Simulation summary

compound; case; method; remark; result
SiH2I2 adsorbed on Ni/Si-terminated NiSi(111) precovered with 1.9 Me-amd per nm²; 1.54 nm² cell, Me-amd: N,N'-dimethylacetamidinate; optB88-vdW//rev-vdW-DF2; "the same calculation in rev-vdW-DF2 missed its lab check on clean surfaces; a pose with a barely broken bond is lower; an adsorbed state may be short-lived; it may split as it lands; the search may have missed a lower arrangement of the layer"; binding energy to the surface (negative if bound) -0.82 eV
Ir(CH2CHCH2)(CO)3* on NH-precovered Ir(211), 7.7 NH nm⁻²; slab cell with a surface area of 1.82 nm²; RPBE//rev-vdW-DF2; "the same calculation in rev-vdW-DF2 missed its lab check on clean surfaces; an adsorbed state may be short-lived; it may split as it lands"; "binding energy to the surface (negative if bound) -0.19 eV; change in adsorption energy relative to the clean surface (positive = weaker binding) 1.53 eV"
Rh(EtCp)(chd) adsorbed on Rh(100); chd: 1,3-cyclohexadiene; r²SCAN+rVV10//rev-vdW-DF2; the same calculation in rev-vdW-DF2 missed its lab check; "binding energy to the surface (negative if bound) -2.33 eV; formation energy with Rh(s), CH4(g) and H2(g) as reference states 13.06 eV"
SiHCl3 adsorbed on Si-terminated PtSi(011) (axes b < a < c) precovered with 17.7 Pt per nm²; 1.58 nm² cell; optB88-vdW//rev-vdW-DF2; "the same calculation in rev-vdW-DF2 missed its lab check on clean surfaces; an adsorbed state may be short-lived; it may split as it lands"; binding energy to the surface (negative if bound) -0.73 eV